{"formula": "Ba4Hf3O10", "sg": "I4/mmm", "xc": "PBE0", "theoretical band gap Eg [eV]": 5.94}
{"formula": "BaN₂Si", "sg": "Cmce, #64", "xc": "DFT-r2SCAN", "crystallographic density Dx [g/cc]": 5.27, "energy relative to the most stable decomposition products [meV atom⁻¹]": -133, "atomization energy per atom [eV atom⁻¹]": 5.44}
{"formula": "MgHg2ZnS4", "sg": "I-4", "xc": "DFT-HSE06", "theoretical band gap Eg [eV]": 1.98}
{"formula": "ilmenite CdO₃Sn", "xc": "r²SCAN's bands fitted to HSE06's (with spin-orbit coupling)", "input bandgap (HSE06+SOC) [eV]": 2.79}
{"formula": "Cu₂Se₃SnTeZn", "sg": "P1, #1", "xc": "DFT-HSE06", "theoretical smallest direct gap [eV]": 0.72}
{"formula": "As₂Mg", "sg": "C2/m, #12", "xc": "r²SCAN+rVV10, from the optical spectrum", "free-carrier plasma energy [eV]": 6.37}
{"formula": "NbTe₄Zr", "sg": "C2/m, #12", "xc": "rev-vdW-DF2", "crystallographic density Dx [g/cc]": 6.90, "energy relative to the most stable decomposition products [meV atom⁻¹]": 42, "DOS at the Fermi level [per eV per atom]": 0.59}
{"formula": "Ni7Cu2", "sg": "I4/mmm", "xc": "DFT-r2SCAN", "volume [Å³/atom]": 10.7}